Formula  System  Method  Remark  Result
[In(H$_2$O)$_6$]³⁺(aq) + C$_2$H$_3$N$_4$⁻(aq) ⇌ [In(C$_2$H$_4$N$_4$)(OH)(H$_2$O)$_4$]²⁺(aq) + H$_2$O  ligand, in any protonation state: 3-amino-1,2,4-triazole  ωB97M-V/SMD//B3LYP-D4 with 12 explicit outer waters plus a DLPNO-CCSD(T) correction found without them  the same calculation in ωB97M-V/SMD missed its lab check; the method's mean absolute error on like measurements is 2.3 log units  lg K for complex formation at 25 °C 11.4
alpha-cristobalite SiO$_2$ (101) surface, single silanol coverage 4.9 /nm²  reaction Sn-O-H* + Hf(NMe2)4 → Sn-O-Hf(NMe2)3* + HNMe2 (next cycle's ligand exchange; following O-H* + SnCl4 → O-SnCl3* + HCl and then O-SnCl3* + H2O → O-SnCl2(OH)* + HCl and then O-SnCl2(OH)* + H2O → O-SnCl(OH)2* + HCl and then O-SnCl(OH)2* + H2O → O-Sn(OH)3* + HCl; the grafted Sn is bonded to one O and one OH of the surface), 1.63 nm² supercell  transition-state theory on r2SCAN+rVV10  this method missed its lab check on barriers; a lower path may exist; other bonds change too; the products lie above the transition state  log10 of the surface reaction rate constant in s⁻¹, starting from the adsorbed state, at 100 °C 9.7; log10 of the surface reaction rate constant in s⁻¹, starting from the adsorbed state, at 200 °C 10.4; log10 of the surface reaction rate constant in s⁻¹, starting from the adsorbed state, at 300 °C 10.8; log10 of the surface reaction rate constant in s⁻¹, starting from the adsorbed state, at 400 °C 11.1
aluminum-doped HfO$_2$ in the polar Pca2_1 phase, Al on 6.25% of cation sites with compensating V_O on 1.56% of O sites  epitaxially strained to the (111) plane of the polar phase at +1% biaxial strain, in its own lowest-energy orientation, single Hf$_{30}$Al$_2$O$_{63}$ SQS  r2SCAN+rVV10  not checked against measurements  minimum pseudocubic lattice parameter 5.010 angstrom; second-longest pseudocubic lattice parameter 5.041 angstrom; longest edge of the pseudocubic cell 5.253 angstrom
aqueous cleavage of the Si-O bond of Si(OH)-O at a corner of the prism Si6O9, on the edge between its two triangles, whose other corners bear H (a cluster model of SiO2) by HF2⁻  3 additional explicit water molecules, 1 M etchant, associative mechanism  PBE0-D3(BJ)/SMD//B3LYP-D4  this method missed its lab check; the change with temperature is unreliable  log10 k (Eyring, per bond, k in s⁻¹, 80 °C, 1 M etchant) 1.5
peroxide defect formed by hole self-trapping (charge state +2) in amorphous In-Ga-Zn-O (In:Ga:Zn = 2:1:3)  in the few-Å vicinity of a VBM O atom, initially threefold coordinated (Zn 1.93 Å, In 2.04 Å, In 2.07 Å)  DD-PBE0  a learned potential made the glass; not checked against measurements, and a related check on crystals missed; a single hole may be bound too weakly; one site in one model  effective correlation energy U -0.29 eV
isolated system of one neutral palladium atom and one neutral lead atom  pair potential normalized to the Coulomb repulsion of the bare nuclei, lowest electronic state obtained  scalar-relativistic r2SCAN  not checked against measurements; lacks spin-orbit coupling, which matters here  screening function of the repulsive pair potential at 1.2 Å 0.00295; screening function of the repulsive pair potential at 1.3 Å 0.00207; screening function of the repulsive pair potential at 1.4 Å 0.00144; screening function of the repulsive pair potential at 1.5 Å 0.000972; screening function of the repulsive pair potential at 1.6 Å 0.000638; screening function of the repulsive pair potential at 1.8 Å 0.000219
W in place of one Ru atom in the top plane of the stepped Ru(10-15) surface  -  BEEF-vdW on rescaled rev-vdW-DF2 geometries  the same calculation in rev-vdW-DF2 missed its lab check on pure metals  substitution energy E$_{sub}$ (W on the Ru site, elemental solid reference states) 0.16 eV; seg. energy (ref. like site at depth 3.9 Å, negative favors this site) 0.50 eV
near-interface V_N, Si$_3$N$_4$ on the polar faces of GaN  3.4 Å deep in a-Si$_3$N$_4$ on Ga-face GaN (0001), interface 1, 3 Si neighbours  TASK  one site in one model; the same calculation in HSE06 missed its lab check  effective electron correlation energy, U_eff, of the defect in charge state 0 0.48 eV